formula	space group	system	method	nearest-neighbour I–Sb distance, charge state +1 [Å]	off-centre displacement of the I atom at charge +1 [Å]
rhombohedral antimony(III) telluride	R-3m, no. 166	I substitutional on Te (I_Te), substitutional on Wyckoff letter c (multiplicity 6), antimony coordination number 3, mean neighbour distance 3.00 Å	HSE06	3.23	0.05